First-principles data

Formula, Space group, System, Functional, Remark, Result, expt.
Ti7Co, Pm-3, -, r²SCAN, -, enthalpy of formation 0.10 eV per atom, -
Mn5FePt2Ni8, P-1, -2% (001) biaxial strain, r²SCAN, -, calculated bandgap energy 0.00 eV, -
YCr2Si2, I4/mmm, -, mBEEF, -, density of states N(E) averaged over approximately EF ± 0.2 eV 0.400 states/eV per atom; maximum atom-resolved spin moment 3.265 μB, -
NpSO5, -, nanosheet, HSE06, -, calculated bandgap energy 3.09 eV, -
NaBrF2, R-3m, -2.4% (0001) biaxial strain, WC, -, "calculated direct gap Eg,dir 1.274 eV", -
NaCdF3, R3c, -, r²SCAN, -, "calculated direct gap Eg,dir 4.198 eV", -
Sr2Pd4As3Pb, P-4m2, -, r²SCAN, -, volumetric mass density 8.102 g/cm3; average nearest-neighbor distance ⟨dNN⟩ 2.716 angstrom; unit-cell parameter a 4.460 angstrom; c 10.64 angstrom; Pb-site bond length averaged over the 4 nearest neighbours 2.729 angstrom, -
BaNbP2, R-3m, -, GGA-PBEsol, -, C13 67.25 GPa; C33 178.0 GPa; C44 80.55 GPa; Poisson's ratio (Voigt–Reuss–Hill average) 0.253; longitudinal sound velocity vl (polycrystalline) 5.342 km/s; aggregate shear-wave velocity VS 3.072 km/s, -
Cr2Mn3Al, P4/mmm, at a pressure of 10 GPa, r²SCAN, -, ΔV/V0 -3.592 %, -
Ga4Al3N4As3, Imm2, -, PET-OMat-S (machine-learned potential), -, enthalpy of formation -0.48 eV per atom, -
UAgAl, P63/mmc, -, LDA, doubtful: it includes the strain energy of another functional's geometry, enthalpy of formation 0.12 eV per atom, -
Fe3Ni5, R-3m, -1.6% (0001) biaxial strain, GGA-PBEsol, -, density of states N(E) averaged over approximately EF ± 0.2 eV 0.899 states/eV per atom; spin polarization ratio near the Fermi energy -40.05 %; maximum atom-resolved spin moment 2.372 μB; E(ε) − E(0) 8.166 meV/atom; mean biaxial stress (tension positive) -7.624 GPa, -
In4Al2P5As, P3m1, -1.6% biaxial strain in the (0001) plane, HSE06, -, perpendicular strain ε⊥ along the (0001) normal 0.897 %, -
PuCo2, Fd-3m, -, MACE-MPA-0 (machine-learned potential), -, lowest ω_opt(Γ) (< 0 if imaginary) 88.60 1/cm, -
Na2InBO4, I-4, -, RPA@r2SCAN, doubtful: it includes the strain energy of another functional's geometry, enthalpy of formation -2.06 eV per atom, -
Hf2Ag, Cmmm, -, mTASK, -, density of states N(E) averaged over approximately EF ± 0.2 eV 1.043 states/eV per atom, -
Nb2MoSe2Te4, P3m1, -, LDA, doubtful: it includes the strain energy of another functional's geometry, enthalpy of formation -0.47 eV per atom, -
FeGe2F6, P-1, -1% (001) biaxial strain, vdW-DF-C09, -, total magnetic moment per atom 0.44 μB per atom, -
Fe6Cu3PdMn2, P4/mmm, -, PET-OMat-S (machine-learned potential), -, Voigt–Reuss–Hill shear modulus 80.66 GPa; VRH-averaged elastic modulus E 204.3 GPa; C11 286.4 GPa; C12 45.82 GPa; C13 113.6 GPa; C33 194.7 GPa, -
alpha-Zn3P2, -, -, GGA-PBEsol, -, "calculated direct gap Eg,dir 0.243 eV", "band gap 1.5 eV (tetragonal, direct)"
SrCaBeP2, Cmc21, -, PET-MAD-S 1.6 (machine-learned potential), -, lowest ω_opt(Γ) (< 0 if imaginary) 93.43 1/cm, -
YOBr, R-3m, keeping the YOCl lattice, rev-vdW-DF2, -, conduction-band effective mass 1.25 m_0, -
PtPd3Fe4, I4/mmm, FM, rMS-RPBEl, -, calculated bandgap energy 0.00 eV, -
Ca2IrZnO6, C2/m, -, r²SCAN, -, maximum atom-resolved spin moment 1.602 μB, -